DFT results

Q: What does PBE+D3(BJ) give for CdZnP2S6 (C2)?
A: The lattice constant a is 6.058 Å, the b lattice parameter is 10.49 Å, the unit-cell edge length c is 6.724 Å, the calculated density is 3.514 g/cm^3, the avg. NN distance rNN is 2.154 Å and the angle β between the conventional lattice vectors a and c is 107.2 degrees.